Calculated properties

Formula  Case  Theory  Remark  E_vac − E_VBM [eV]
BSe  atomically thin sheet, 180°-twisted bilayer, Se-on-B stacking  r²SCAN+D3(BJ)  -  5.57
SrH₂S₂  atomically thin sheet, 180°-twisted bilayer, H-on-S stacking  HSE06+D3  -  5.97
ordered GeSe₀.₅Te₀.₅  atomically thin sheet  rev-vdW-DF2  doubtful  4.25
CaMgSbI  atomically thin sheet, 180°-twisted bilayer, I-on-I stacking  DFT (LDA)  -  5.39
NbS2H  sheet, two layers, parallel, S over H  HSE06+D3  -  6.80
ordered GaTe₀.₅Se₀.₅  atomically thin sheet, 180°-twisted bilayer, Se-on-Te stacking  DFT-r2SCAN  doubtful  4.97
ordered Ga₀.₅Al₀.₅Se₀.₅S₀.₅  atomically thin sheet, 180°-twisted bilayer, Se-on-Se stacking  rVV10  doubtful  5.16
PbAt₂  atomically thin sheet, 180°-twisted bilayer, At-on-At stacking  rVV10  -  5.79
Mg2Ga2S5  sheet, two layers, parallel, S over Ga  r²SCAN+D3(BJ)  -  5.74
VSe₂H  atomically thin sheet, bilayer, parallel stacking, Se over V  DFT-r2SCAN  -  5.75
LaFI₂  atomically thin sheet  DFT-r2SCAN  -  6.79
NpO₂F₂  atomically thin sheet  PBEsol+U+SOC  -  9.34
ZnSnO₃  atomically thin sheet, bilayer, parallel stacking, O over Zn  HSE06+D3(BJ)  doubtful  5.95
PbZnSeTe  sheet, two layers, turned 180°, Se over Zn  DFT (LDA)  doubtful  5.63
Ca₂In₂S₅  atomically thin sheet, bilayer, parallel stacking, S over In  r²SCAN+rVV10  -  5.90
SnHgSe₂  atomically thin sheet, parallel-stacked bilayer, Se on top of Se  HSE06+D3(BJ)  doubtful  4.44
GaSe  sheet  HSEsol  -  6.33
ordered Sn₀.₅Ge₀.₅Te  atomically thin sheet, 180°-twisted bilayer with Sn directly above non-interfacial Te  mTASK  doubtful  4.58
ZrSeHI  atomically thin sheet, bilayer, parallel stacking, Se over H  vdW-DF-cx  doubtful  2.83
NiO₂  atomically thin sheet, bilayer, parallel stacking, O over Ni  r²SCAN+D3(BJ)  -  8.57
Po₂Bi₂S  atomically thin sheet, 180°-twisted bilayer, Po-on-Po stacking  MS0  -  4.76
GaTeSiAs  atomically thin sheet  DFT (LDA)  doubtful  5.37
Pb₂Bi₂S₅  atomically thin sheet, 180°-twisted bilayer, S-on-S stacking  TASK  -  6.37
CaTlSCl  atomically thin sheet, 180°-twisted bilayer, Tl-on-S stacking  rev-vdW-DF2  doubtful  7.11